orthorhombic Co$_{9}$Fe (space group Amm2) | EAM (force field) | wavenumber of the lowest-lying optical phonon at the Brillouin zone centre (negative if imaginary) 63.71 1/cm
tetragonal Sn$_{2}$GeC (space group P$\bar{4}$m2) | SevenNet-0 (machine-learned potential) (remark: doubtful: it relaxed to a cell whose proportions differ from the given one's by over 8%) | wavenumber of the lowest-lying optical phonon at the Brillouin zone centre (negative if imaginary) 75.75 1/cm
rhombohedral AlGaNSb (space group R3m) | PET-OMat-S (machine-learned potential) | wavenumber of the lowest-lying optical phonon at the Brillouin zone centre (negative if imaginary) -26.44 1/cm
Al4HfTaC5 (space group R3m) | MACE-MPA-0 (machine-learned potential) | wavenumber of the lowest-lying optical phonon at the Brillouin zone centre (negative if imaginary) 88.13 1/cm
rhombohedral ordered AlAs$_{0.75}$Sb$_{0.25}$ (space group R3m), -1% biaxial strain in the (0001) plane | PET-OMAD-S (machine-learned potential) | wavenumber of the lowest-lying optical phonon at the Brillouin zone centre (negative if imaginary) 46.04 1/cm
tetragonal TaBiPb$_{2}$O$_{6}$ (space group P4/mmm) | SevenNet-0 (machine-learned potential) | wavenumber of the lowest-lying optical phonon at the Brillouin zone centre (negative if imaginary) -249.1 1/cm
tetragonal AlCoRuTa (space group P4mm), at 6 GPa | PBEsol | wavenumber of the lowest-lying optical phonon at the Brillouin zone centre (negative if imaginary) 150.0 1/cm
tetragonal TaP (space group I4$_{1}$md), +3.38% shear strain between [100] and [001] | PBEsol | wavenumber of the lowest-lying optical phonon at the Brillouin zone centre (negative if imaginary) 143.7 1/cm
rhombohedral ordered Ge$_{0.5}$Si$_{0.5}$C (space group R3m) | r²SCAN | wavenumber of the lowest-lying optical phonon at the Brillouin zone centre (negative if imaginary) 175.7 1/cm
cubic BiPb$_{2}$ScO$_{6}$ (space group Fm$\bar{3}$m) | PBEsol | wavenumber of the lowest-lying optical phonon at the Brillouin zone centre (negative if imaginary) -183.8 1/cm
tetragonal In$_{2}$NP (space group P$\bar{4}$m2), on the lattice of In2NAs | PBEsol | wavenumber of the lowest-lying optical phonon at the Brillouin zone centre (negative if imaginary) 86.16 1/cm
rutile SnO2 (space group P42/mnm), +2.4% biaxial strain in the (001) plane | PET-OMat-S+D3(BJ) (machine-learned potential) | wavenumber of the lowest-lying optical phonon at the Brillouin zone centre (negative if imaginary) 132.9 1/cm